Computed values

- reaction Zr(CH3)Cp2* → ZrCp2* + CH3* on Al-terminated D023-ZrAl3(110): harmonic transition-state theory on optB88-vdW//rev-vdW-DF2 (remark: the same calculation in rev-vdW-DF2 missed its lab check on barriers) log10 of the forward rate constant in s⁻¹ (200 °C) 8.2, log10 of the forward rate constant in s⁻¹ (300 °C) 9.0, log10 of the forward rate constant in s⁻¹ (400 °C) 9.5, log10 of the backward rate constant in s⁻¹ (300 °C, per site at unit coverages) 7.9
- amorphous gallium zinc oxide with an atomic Ga:Zn ratio of 1:5, O atom (bonded to 1 Ga and 2 Zn; 2.92 Å from the defect) at an O vacancy holding one H (charge +1; as H on metal; the missing O was bonded to 4 Zn; nearest metals Zn at 1.6 Å, Zn at 2.0 Å, Zn at 2.1 Å, Zn at 2.9 Å and Zn at 3.5 Å): r2SCAN (remark: not checked against measurements; a learned potential made the glass; without the cell's charged background, about 0.2 eV higher per unit of positive charge; with the core hole its sign may differ) initial-state O 1s binding-energy shift (relative to its element's mean in the defect-free film) -0.06 eV, initial-state O 1s binding-energy shift (relative to the same atom without the defect) 0.16 eV